Computed values

When ZnCdSe2 in Pmn21 is calculated with DFT-HSE06, the E_form is -0.75 eV/atom.

When Fe7Co2 in P-3m1 is calculated with DFT-HSE06 (remark: doubtful: it includes the strain energy of another functional's geometry), the E_form is -0.11 eV/atom.

We ran PET-OMat-S (machine-learned potential) on rhombohedral Cr9WMo3 in R3m and found that its E_form is 0.10 eV/atom.

We ran DFT (LDA) on Ga2AlB5N8 in R3m and found that its E_form is -1.24 eV/atom.